First-principles data

amorphous InGaZnO4, O atom (bonded to 1 In, 1 Ga and 1 Zn; 3.19 Å from the defect) at interstitial H (charge -1; as H on metal; nearest metals Zn at 1.7 Å, Zn at 1.7 Å, Zn at 2.6 Å, Zn at 2.8 Å and Zn at 3.3 Å) | LAK on r2SCAN geometries (remark: such values missed their lab check; a learned potential made the glass; usually not the lowest form at this charge; includes a lasting rearrangement of the glass) | ¹⁷O C_Q: 4.15 MHz